First-principles data

Sb4Te3 (R-3m, no. 166), Br at the Te position (3-fold site), 1 in every 12 substituted | HSE06 (remark: doubtful: it includes the strain energy of another functional's geometry) | substitution energy 0.29 eV
Cs2VF6 (Fm-3m, no. 225), Sb at the vanadium position, 1 in every 4 substituted | r2SCAN+rVV10 (remark: doubtful: the run may have ended in a false, metastable or unconverged electronic or spin state) | substitution energy 3.19 eV
Ba2SrIn (P4mm, no. 99), Ca at the Ba position (12-fold site), 1 in every 16 substituted | r²SCAN | substitution energy 0.04 eV
Rh5PtAl6 (C2/m), Sn substituting for Al (next to 6 Al, 1 Pt and 7 Rh), 1 in 18 | PBEsol | substitution energy 1.90 eV